## θ-aluminium oxide, complex of Hf at the Al position and Mg at the Al position, charge -1, spin 1/2, on the Al site with 6 O at a mean 1.93 Å and the Al site with 6 O at a mean 1.93 Å, about C1 symmetry, nucleus: Al with 6 O at 1.82 to 1.94 Å, 3.04 Å from the atom with the most spin
HSE results
remark: the isotropic part lacks core polarization
principal ²⁷Al hyperfine coupling of smallest magnitude: 66.3 MHz
aluminum-27 A-tensor principal value ranked second by magnitude: 66.8 MHz
principal ²⁷Al hyperfine coupling of largest magnitude: 71.6 MHz

## wurtzite AlN [P63mc], Li on Al's site next to Ti on Al's site, charge -2, spin 1/2, about Cs symmetry, nucleus: Al with 4 N at 1.85 to 1.90 Å, 3.21 Å from the atom with the most spin, mean of 2 alike
HSE results
remark: the isotropic part lacks core polarization
principal ²⁷Al hyperfine coupling of smallest magnitude: 7.74 MHz
aluminum-27 A-tensor principal value ranked second by magnitude: 8.56 MHz
principal ²⁷Al hyperfine coupling of largest magnitude: 10.7 MHz